Calculated properties

Calculations on trichloro(cyclopentadienyl)hafnium adsorbed on a full inhibitor layer of acetylacetone (enol) (bound by Hacac → C5H7O2* + ½ H2; 2.7 per nm²), less one molecule per cell, on clean Cu(111) (simulation cell cross-section 1.48 nm²) with r²SCAN+rVV10 (remark: the inhibitors move aside, over an unknown barrier) yield a minimum interatomic distance between Cl of the adsorbed molecule and Cu of the substrate surface of 2.54 Å, a minimum interatomic distance between Hf of the adsorbed molecule and Cu of the substrate surface of 2.84 Å, a height of the precursor Hf atom above the topmost heavy atom of the undisturbed layer of -1.0 Å and an adsorbate net charge from Bader analysis of -0.29 e.